First-principles data

PET-OMat-S (machine-learned potential) run on monoclinic LiHgI3 (C2/m) finished: Debye temperature (elastic) = 97.42 K
PBEsol run on rhombohedral Pb3CdSe2Te2 (R3m) finished: Debye temperature (elastic) = 172.5 K
MACE-MPA-0 (machine-learned potential) run on orthorhombic Ti6HfNb2In3 (Cmmm) finished: Debye temperature (elastic) = 257.0 K
PBEsol run on orthorhombic Ti2W3C5 (Amm2) finished: Debye temperature (elastic) = 581.2 K
r²SCAN run on orthorhombic ZrCoZn (Imma) finished: Debye temperature (elastic) = 393.2 K
PBEsol run on tetragonal NaIn3P2Se2 (P-4m2) finished: Debye temperature (elastic) = 172.9 K
PBEsol run on Ag2HgPbS2Se2 (Fmm2) finished: Debye temperature (elastic) = 152.2 K
LDA run on tetragonal Na2LiGaI4 (I4/mmm) finished: Debye temperature (elastic) = 174.4 K
PBEsol run on tetragonal KAuS2 (P4/mbm) finished: Debye temperature (elastic) = 182.4 K
r²SCAN run on orthorhombic CaCdCu4O6 (Pmm2) finished: Debye temperature (elastic) = 334.4 K
PBEsol run on Na2CdSnSe4 (I-4) finished: Debye temperature (elastic) = 131.8 K
PBEsol run on trigonal Sc2GaN3 (P-3m1) finished: Debye temperature (elastic) = 709.9 K
PBEsol run on rhombohedral SrMgNiGa (R3m) finished: Debye temperature (elastic) = 269.7 K
PBEsol run on orthorhombic Sc3B4 (Immm) finished: Debye temperature (elastic) = 831.2 K
PBEsol run on cubic Ba2GaNbO6 (Fm-3m) finished: Debye temperature (elastic) = 513.2 K
PET-OMAD-S (machine-learned potential) run on triclinic AuInSe2 (P1) finished: Debye temperature (elastic) = 136.1 K
HSE06 run on tetragonal Y2SbTe (P4/mmm) finished: Debye temperature (elastic) = 272.8 K
r²SCAN run on orthorhombic Ni3Cu2Ge (Cmmm) finished: Debye temperature (elastic) = 422.1 K
PBEsol run on tetragonal TiTaWRu (P4mm) finished: Debye temperature (elastic) = 358.3 K
PBEsol run on trigonal GaGeSb (P-3m1) finished: Debye temperature (elastic) = 263.1 K
PBEsol run on orthorhombic LaPdGa2Si (Imm2) finished: Debye temperature (elastic) = 320.0 K
PBEsol run on monoclinic HfTiCN (P2/m) finished: Debye temperature (elastic) = 671.0 K
r²SCAN run on orthorhombic ScZn2GaAl (Imm2) finished: Debye temperature (elastic) = 412.7 K
PBEsol run on trigonal BaCa2Sb2 (P-3m1) finished: Debye temperature (elastic) = 206.0 K
PBEsol run on Y3TiN4 (Cmmm) finished: Debye temperature (elastic) = 681.6 K
PBEsol run on rhombohedral NiAuCd2 (R3m) finished: Debye temperature (elastic) = 172.7 K
PBEsol run on PtPbF6 (R-3) finished: Debye temperature (elastic) = 152.2 K
PBEsol0+SOC run on monoclinic CaAsH (P21/m) finished: Debye temperature (elastic) = 352.6 K
PBEsol run on cubic Y2PtPd (Fm-3m) finished: Debye temperature (elastic) = 242.7 K
HSE06 run on trigonal CsNaZn2Sb2 (P-3m1) finished: Debye temperature (elastic) = 208.4 K
PBEsol run on Ga3AlN2P2 (P3m1) finished: Debye temperature (elastic) = 467.2 K
PBEsol run on AuIrS2 (R-3m) finished: Debye temperature (elastic) = 248.9 K